First-principles data

r2SCAN run on Ga (Cmcm) (remark: not checked against measurements; the lattice has imaginary phonons at 295 K in one or more functionals) finished: contribution of open sheets to the total Fermi surface area = 97 %, closed electron pockets, proportion of FS area = 2 %
r2SCAN run on C15 CaAl2 (No. 227) (remark: not checked against measurements) finished: closed electron pockets, proportion of FS area = 37 %, closed hole pockets, proportion of FS area = 64 %
r2SCAN run on CaAg2Ge2 (I4/mmm) (remark: not checked against measurements) finished: contribution of open sheets to the total Fermi surface area = 99 %, closed hole pockets, proportion of FS area = 1 %
r2SCAN run on Heusler AlHfPd2 (remark: not checked against measurements; the lattice has imaginary phonons at 295 K in one or more functionals) finished: contribution of open sheets to the total Fermi surface area = 72 %, closed electron pockets, proportion of FS area = 13 %, closed hole pockets, proportion of FS area = 15 %